Calculated properties

| Compound | Symmetry | System | Method | Remark | Result | expt. |
|---|---|---|---|---|---|---|
| CsPbH | P21/m, No. 11 | - | DFT-PBEsol | doubtful: the gap is so narrow that the bands may be inverted | electron effective mass 0.09 electron masses | - |
| NbRh2 | I4/mmm, No. 139 | - | r²SCAN+rVV10 | doubtful: it includes the strain energy of another functional's geometry | formation energy -0.3 eV per atom | - |
| SrTi2HfO6 | P4/mmm, No. 123 | at 6 GPa | DFT (r2SCAN) | - | lattice constant a 3.841 Å; lattice constant c 7.584 Å; density 6.796 g/cm³; mean distance to the nearest neighbour 2.045 Å; shortest distance from Sr to its first shell of neighbours 2.716 Å; longest distance from Sr to its first shell of neighbours 2.874 Å | - |
| AgHg2GaTe4 | I-42m, No. 121 | -1.5% biaxial strain in the (001) plane | DFT (r2SCAN) | - | volume 33 Å³ per atom | - |
| C4H4Cl2 | P-1, No. 2 | - | G0W0+BSE | - | binding energy of the lowest direct exciton 0.888 eV; energy of the lowest bright exciton 5.062 eV; refractive index at 589 nm with excitons 1.720 | - |
| ordered Pb2CdO2Br0.5Cl1.5 | P1, No. 1 | -1.5% biaxial strain in the (010) plane | hybrid DFT (HSE06) | - | calculated smallest direct gap 3.518 eV; hole mass (harmonic mean over directions) 1.122 m_e | - |
| ordered GaP0.25As0.25Sb0.5 | Amm2, No. 38 | at 1 GPa | r²SCAN+rVV10 | - | median energy of the optical transitions 3.812 eV | - |
| Pd2Au8InSn | P-1 | -0.75% biaxial strain in the (001) plane | DFT (r2SCAN) | - | volume 18 Å³ per atom | - |
| KNbO3 | Pm-3m | +3% uniaxial strain along [001], other dimensions held | DD-PBE0 | - | onset of strong absorption (10 per μm) 3.436 eV; reflectance at 589 nm 17.33 %; refractive index at 589 nm 2.426; extinction coefficient at 589 nm 0.000; refractive index at 193 nm 1.085; extinction coefficient at 193 nm 1.643 | unstrained KNbO3 (Amm2): refractive index = 2.3 |
| La4PtSe3 | Cmmm, No. 65 | - | DFT-PBEsol | - | density of states within about 0.2 eV of the Fermi level 0.657 states/eV per atom | - |
| Ba2SnO2S2 | P21/m, No. 11 | - | DFT-PBEsol | - | median energy of the optical transitions 6.256 eV | - |
| Ti2C | P-3m1, No. 164 | - | HSEsol | - | density of states within about 0.2 eV of the Fermi level 0.412 states/eV per atom; mean Fermi velocity 4.022 10⁵ m/s | - |